Calculated properties

We ran optB88-vdW//rev-vdW-DF2 on AlH(CH3)2 adsorbed on Al-terminated θ-CuAl2(001) precovered with 2.2 hfac per nm² (1.83 nm² cell, hfac: hexafluoroacetylacetonate) (remark: the same calculation in rev-vdW-DF2 missed its lab check on clean surfaces; the layer rearranges into a lower form than its reference; the search may have missed a lower arrangement of the layer) and found that its adsorption energy E_ads (negative = bound) is -1.55 eV.

We ran binary-encounter-Bethe (BEB) theory on Hartree-Fock orbitals with an ωB97M-V threshold on gaseous GaCl3(CO) (name: carbonyltrichlorogallium) (remark: this method missed its lab check) and found that its peak value of the total electron ionisation cross-section Q_ion is 13.7 Å².

When H interstitial near the interface between Al2O3 and As-terminated GaAs(001) (7.3 Å into the GaAs from interface 2, the lower As-terminated (001) face of GaAs against Al2O3, bonded to 1 As + 1 Ga at charge +1, bonded to 1 Ga at charge -1, Fermi level at the VBM of GaAs, against H2 molecules) is calculated with HSE06 (remark: one site in one model; its depth differs with its charge; not checked against measurements), the formation energy for a defect charge of -1 is 2.41 eV.

When the gas-phase abstraction Ni(Me-amd)2 + CH3 → Ni(CH3NC(CH2)NCH3)(Me-amd) + CH4 (Me-amd: N,N'-dimethylacetamidinate) is calculated with transition-state theory with Eckart tunneling on ωB97M-V//ωB97X-D3(BJ) (remark: not checked against measurements), the log10 k at 100 °C (high-pressure limit, k in cm³ molecule⁻¹ s⁻¹) is -18.5, the log10 k at 200 °C (high-pressure limit, k in cm³ molecule⁻¹ s⁻¹) is -17.5, the log10 k at 300 °C (high-pressure limit, k in cm³ molecule⁻¹ s⁻¹) is -16.8 and the log10 k at 400 °C (high-pressure limit, k in cm³ molecule⁻¹ s⁻¹) is -16.2.

When a Ga atom (bonded to 5 O at 1.88 to 2.07 Å) in amorphous GaZnO_x (Ga/Zn = 5/1) (pristine, quenched model 7) is calculated with HSE06 on r²SCAN geometries (remark: such values missed their lab check; a learned potential made the glass; the sign means little, as η is near 1), the ⁷¹Ga quadrupole coupling C_Q (eQV_zz/h) is -23.3 MHz.

When an In atom (bonded to 6 O; to 5 O without the defect; 2.69 Å from the defect) at interstitial H (charge -1; as a hydroxyl; nearest metals In at 2.7 Å, In at 2.9 Å, Ga at 3.1 Å, Ga at 3.2 Å and In at 3.2 Å) in amorphous indium gallium zinc oxide with an atomic ratio of In:Ga:Zn = 1:2:1 is calculated with HSE06 on r²SCAN geometries (remark: such values missed their lab check, which had only other elements; a learned potential made the glass; metals trap two of the electrons, and in HSE06 such forms are almost never as stable as charge +1; includes a lasting rearrangement of the glass), the ¹¹⁵In C_Q is -166 MHz.

We ran LAK on r²SCAN geometries on an H atom (of a hydroxyl; nearest O at 0.969 and 2.38 Å; its O has Zn at 1.97 Å (which has 4 O), Zn at 2.02 Å (4 O), Zn at 2.14 Å (4 O)) at interstitial H (charge -1; as a hydroxyl; nearest metals Zn at 2.5 Å, Zn at 2.6 Å, Zn at 2.7 Å, Zn at 2.8 Å and Zn at 2.9 Å) in amorphous InZnO_x (In/Zn = 1/2) (remark: such values missed their lab check, which had only other elements; a learned potential made the glass; it may ionize in a larger cell; metals trap two of the electrons, and in HSE06 such forms are almost never as stable as charge +1; includes a lasting rearrangement of the glass) and found that its ²H quadrupole coupling C_Q (eQV_zz/h) is 0.290 MHz and its quadrupolar asymmetry is 0.04.

When cyclo[C(CH2CH3)(O)CHCCHCH] adsorbed on Ir(100) is calculated with optB88-vdW//rev-vdW-DF2 (remark: the same calculation in rev-vdW-DF2 missed its lab check), the ΔEf (vs. CH4(g), H2O(g), H2(g)) is 5.93 eV.

When C on N's site next to a vacancy of N in BN in F-43m (charge -1, spin 1/2, about Cs symmetry, nucleus: B with 4 N at 1.55 to 1.57 Å, 4.5 Å from the atom with the most spin) is calculated with HSE06 (remark: in a test radical the isotropic part was over 25% off the all-electron value), the smallest-magnitude ¹¹B A-tensor principal component is 6.67 MHz, the principal ¹¹B hyperfine coupling constant with the second-largest absolute value is 6.75 MHz, the principal ¹¹B hyperfine coupling constant with the largest absolute value is 9.26 MHz and the core spin-polarisation contribution to the ¹¹B Fermi contact term is 0.04 MHz.

We ran r²SCAN ΔSCF on r²SCAN+rVV10 geometries on a surface Ti atom (bonded to 8 Si, and to N of the adsorbate; 0.2 Å above the adsorbate-free surface's top heavy atom) beside intact adsorbed Zr(NMe2)4 on bare C54-TiSi2(001) (coverage 0.64 per nm²) (remark: its lab check passed, but had no case like this; the thin slab distorts; the surface is metastable, as it has a lower form; a bond of the surface opens) and found that its EB(Ti 2p3/2) − EB(substrate Ti 2p3/2) is 0.70 eV, its initial-state part of BE(Ti 2p3/2) − BE(substrate Ti 2p3/2) is 1.00 eV and its core-hole screening contribution to the Ti 2p3/2 BE shift relative to the substrate signal is -0.30 eV.

We ran ωB97M-V//ωB97X-D3(BJ) on the product complex of the gas-phase protolysis InF3 + HBr → InBrF2 + HF (singlet) (remark: not checked against measurements) and found that its H_rel (298 K, separated reactants as zero) is -137.4 kJ/mol.

We ran HSE06 ΔSCF on r²SCAN+rVV10 geometries on an F atom (in BF2; bonded to B) of reacted BF3 (split into BF2 (on Al and N) and F (on Al)) on bare AlN (10-10) substrate (surface coverage 1.08 nm⁻²) (remark: its lab check passed, but had no case like this; other products may be lower) and found that its EB(F 1s) (adsorbate-free surface E_vac = 0, calibrated to one experimental line) is 692.50 eV.

We ran r²SCAN+rVV10 on a surface Co atom (bonded to 9 Co, and to O of the adsorbate; level with the adsorbate-free surface's top heavy atom; one of 3 alike) beside reacted SOCl2 (split into S (on Co), O (on Co) and 2 × Cl (on Co)) on clean Co(0001) surface (surface coverage 1.19 nm⁻²) (remark: other products may be lower) and found that its Co-Co bond length (min) is 2.41 angstrom, its largest bond length d(Co–Co) is 2.53 angstrom and its substrate–adsorbate bond distance d(Co–O) is 1.85 angstrom.

When Si on Hf's site near the interface of orthorhombic Hf0.5Zr0.5O2(100) on amorphous SiO2 (4.5 Å into the orthorhombic Hf0.5Zr0.5O2 from interface 1, at a site bonded to 7 O, Fermi level at the VBM of orthorhombic Hf0.5Zr0.5O2, against Si and hcp Hf) is calculated with HSE06 (remark: one site in one model; a hybrid's energy for a metal is a doubtful reference; not checked against measurements), the formation energy for a defect charge of 0 is 4.35 eV, the formation energy for a defect charge of -1 is 9.53 eV and the formation energy for a defect charge of -2 is 14.37 eV.

We ran HSE06 on O-site N (NO) in HZO in Pc (O site, 2 Hf + 1 Zr neighbours at a mean 2.11 Å, net moment 0 μB at charge +1 and 1 μB at charge 0) (remark: a lower electronic state was found; one charge is never the lowest (negative U); one vibration describes it poorly; such values missed their lab check) and found that its Huang–Rhys factor in charge state +1, starting from the geometry of charge state 0 is 36, its effective harmonic phonon energy of the q = +1 potential energy curve in the +1/0 configuration coordinate diagram is 58 meV and its effective harmonic phonon energy of the q = 0 potential energy curve in the +1/0 configuration coordinate diagram is 37 meV.

We ran LAK on r²SCAN geometries on ZnO (P63mc) with As on 1.39% of the Zn sites (5.9×10²⁰ cm⁻³) (periodic array of neutral dopants, at the undoped r2SCAN lattice, site symmetry m, no spin-orbit coupling) (remark: not checked against measurements; another form is close in energy, and other methods may prefer it) and found that its ratio of doped to pristine band group velocity at the Fermi level, with supercell folding corrected for is 0.94, its spectral weight of the band crossing EF after unfolding is 93 %, its arsenic admixture in the band at the Fermi energy is 1.4 % and its replaced-atom character of the undoped band at the Fermi surface is 0.7 %.

When an O atom (bonded to 3 Ga; 2.53 Å from the defect) at interstitial H (charge -1; as a hydroxyl; nearest metals Ga at 2.4 Å, Ga at 2.4 Å, Ga at 2.6 Å, Ga at 2.9 Å and Ga at 3.0 Å) in amorphous GaZnO_x (Ga/Zn = 2/1) is calculated with r²SCAN (remark: such values missed their lab check; a learned potential made the glass; metals trap two of the electrons; includes a lasting rearrangement of the glass), the ¹⁷O quadrupole coupling constant (C_Q) is 5.70 MHz and the quadrupolar asymmetry is 0.08.

When a Cl atom (bonded to Al of the surface) of reacted SiMe3Cl (split into C3H9Si (on O) and Cl (on Al)) on hydroxylated α-Al2O3(0001), with 5.1 terminal OH and 5.1 bridging OH per nm² (coverage 0.73 per nm²) is calculated with HSE06 ΔSCF on r²SCAN+rVV10 geometries (remark: its lab check passed, but had no case like this; other products may be lower), the EB(Cl 2p3/2) (adsorbate-free surface E_vac = 0, calibrated to one experimental line) is 205.05 eV.

We ran r²SCAN-D4/SMD//B3LYP-D4 on the aqueous cleavage of the Ge-O bond of Ge(OH)3-OSiH3 (a cluster model of SiGe's oxide) by HF2⁻ (no further explicit waters, etchant at 1 mol/L, associative path) (remark: this method missed its lab check; the change with temperature is unreliable; with so few waters the barrier may be far off) and found that its log10 of the Eyring rate constant per bond (s⁻¹) at 80 °C and 1 M etchant is 8.8.

We ran ωB97M-V/SMD//B3LYP-D4 on the aqueous cleavage of the Si-C bond of SiF3-CH2SiH3 (a cluster model of SiC or SiCO) by H3PO4 (3 further explicit waters, etchant at 1 mol/L, associative path) (remark: this method missed its lab check) and found that its relative Gibbs energy of the pre-reactive complex (25 °C, separated reactants as zero) is 31.2 kJ/mol, its Gibbs energy of the first transition state relative to the separated reactants (2 Si-O bonds form, 25 °C) is 77.6 kJ/mol, its Gibbs energy of the addition intermediate at 25 °C measured from the isolated reactants is 53.4 kJ/mol, its free energy of the second transition state (Si–C bond breaking and hydrogen transfer) relative to the isolated reactants at 25 °C is 149.5 kJ/mol and its free energy of the product complex with respect to the isolated reactants at 25 °C is -58.9 kJ/mol.

When the ligand transfer F* + HBr → Br* + HF, which hands Br to a top Zr atom (originally bonded to 6 F) on (100) surface of β-ZrF4 (1.54 nm^2 surface supercell) is calculated with rev-vdW-DF2//r²SCAN+rVV10 (remark: not checked against measurements), the energy of the lowest-energy bound state located relative to the separated reactants is -0.47 eV and the E(separated products) − E(most strongly bound state found) is 0.75 eV.

We ran r²SCAN + T-matrix and Boltzmann transport on Si-site Au (AuSi) in zinc-blende GeSi (ordered model, q = +1, n_def = 1×10²⁰ cm⁻³, without phonon-carrier scattering) (remark: this method missed its lab check on dopants that give free carriers; rough, as its electronic state depends on the k-points; the real, disordered material conducts heat much less well; sensitive to a small gap between the defect's levels) and found that its κ_lat(200 K) is 22.0 W/m·K, its κ_lat(400 K) is 16.9 W/m·K and its κ_lat(600 K) is 14.2 W/m·K.

When an NbOI2-type monolayer of NbOClBr (Cl and Br on alternate bridges, with the metals paired across Cl) (relaxed from a polar start) is calculated with r²SCAN+rVV10 (remark: not checked against measurements), the valence band maximum relative to the vacuum above (at 0.25 of the way from X to S) is -6.230 eV and the vacuum-aligned CBM at Y (top-side vacuum reference) is -5.133 eV.

When CdSe:Br (wurtzite, P63mc) with Br_Se on 6.25% of the Se sublattice, 1.1×10²¹ cm⁻³ (ordered neutral dopants, r2SCAN+rVV10 lattice parameters of the pristine host, spin-orbit coupling neglected) is calculated with r²SCAN (remark: the same calculation in HSE06 missed its lab check), the rigid-band optical mass m*_opt along c of the undoped crystal at matched electron density is 0.449 m₀ and the free-carrier optical mass for light polarized perpendicular to c (rigid-band host, equal electron concentration) is 0.481 m₀.

We ran ωB97M-V/SMD//B3LYP-D4 with no outer waters on [Fe(C3H4N2)2(OH)(H2O)3]²⁺(aq) (octahedral, sextet, ligand bound by 2 ring N, protonated at ring N ×2; ligand, in any protonation state: imidazole) and found that its Wiberg bond index between Fe and the ring N of the ligand is 0.29, its Wiberg bond order of the Fe–hydroxide bond is 0.66, its lowest Fe–H2O bond order (Wiberg) is 0.15 and its maximum Fe–OH₂ Wiberg bond index is 0.18.

We ran HISS on Si on Ga's site next to a vacancy of Ga in wurtzite GaN in P63mc (net spin 1 μB at charge +1 and 2 μB at charge 0) (remark: the spin is unsure; may be a broken-symmetry spin state; such values missed their lab check) and found that its vertical emission energy for radiative capture of an electron by the defect in charge state +1 is 1.91 eV, its vertical defect-to-conduction-band transition energy, initial charge 0 is 3.35 eV, its vertical emission energy for radiative hole capture at charge state 0 is 0.71 eV and its E_abs for hole photoemission to the valence band from q = +1 (vertical) is 2.15 eV.

When Ag on Zn's site next to Li on Zn's site in wurtzite ZnO in P63mc (charge 0, spin 1, about Cs symmetry, nucleus: Zn with 4 O at 1.92 to 2.01 Å, 3.34 Å from the atom with the most spin, mean of 2 alike) is calculated with DD-PBE0 on HSE06 geometries, the N↑ − N↓ in the atom's Voronoi cell is 0.004 electrons.

We ran ωB97M-V/SMD//B3LYP-D4 with 12 explicit outer waters and a learned potential's vibrations on the aqueous conversion of [Co(C3H4N2)2(OH)(H2O)2]⁺ (trigonal bipyramidal, quartet, ligand bound by 2 ring N, protonated at ring N ×2) to [Co(C3H4N2)2(OH)(H2O)3]⁺ (octahedral, quartet, ligand bound by 2 ring N, protonated at ring N ×2) (balanced by liquid water; ligand, in any protonation state: imidazole) (remark: not checked against measurements; unsure by about 10 kJ/mol) and found that its ΔG°(25 °C) is 10.0 kJ/mol.

We ran RPBE//rev-vdW-DF2 on I loss from adsorbed AlI3 to give AlI2* and I* on the Al/Ir termination of IrAl(110) after preadsorption of 9.8 F atoms nm⁻² (cell cross-section 1.02 nm^2) (remark: the surface itself rearranges; the layer rearranges into a higher form than its reference, and a lower one may exist; an adsorbate has partly split; it may split as it lands; a ligand has nearly left the adsorbed molecule; the layer has a lower arrangement that the search missed; the barrier may be too high, as the path starts above the reactants' lowest state; the saddle has no imaginary mode on a rigid slab; the search may have missed a lower arrangement of the layer; may include a further rebuilding of the surface) and found that its intrinsic activation energy of the surface step, from the adsorbed reactant is 0.26 eV.

We ran HSE06 on r²SCAN geometries on an O vacancy (charge +1; the missing O was bonded to 2 In, 1 Ga and 1 Zn; nearest metals Ga at 2.2 Å, Zn at 2.2 Å, In at 2.4 Å, In at 2.7 Å and In at 3.2 Å) in amorphous indium gallium zinc oxide with an atomic ratio of In:Ga:Zn = 2:1:1 (remark: not checked against measurements; a learned potential made the glass; this form is never the stable one in HSE06) and found that its square root of the second central moment of the full EPR spectrum due to In, Ga and H hyperfine interactions is 418.0 mT, its square root of the second central moment of the full EPR spectrum due to In, Ga and H hyperfine interactions without the nucleus contributing most is 34.4 mT and its fractional spin participation ratio in a supercell of approximately 170 atoms is 0.033.

We ran PBE0-D3(BJ)//ωB97X-D3(BJ) on the gas-phase dissociative electron attachment e⁻ + Hf(NMe2)3(OAc) → Hf(NMe2)2(OAc)⁻ + NMe2 (remark: not checked against measurements) and found that its 0 K thermochemical threshold energy is 3.77 eV.

When an interstitial W atom in amorphous hydrogenated silicon nitride, a-SiN:H, containing 20 at.% H (Fermi level at the middle of the band gap) is calculated with HSE06 on r²SCAN geometries (remark: not checked against measurements; the glass is a bond-switching model; no lower charge was tried), the preferred charge state is 0.00 e.